First-principles data

AgFe<sub>2</sub>Ru<sub>9</sub> [P4/mmm] | rMS-RPBEl | net magnetization: 0.07 Bohr magnetons per atom
CrMoN<sub>3</sub>V [P3m1], constrained to the CrVZrN<sub>3</sub> lattice | DFT (LDA) (remark: doubtful) | D(E) averaged from about 0.2 eV below to about 0.2 eV above E<sub>F</sub>: 0.672 states/eV per atom | spin polarization ratio near the Fermi energy: -22.00 % | largest on-site spin moment: 1.813 μB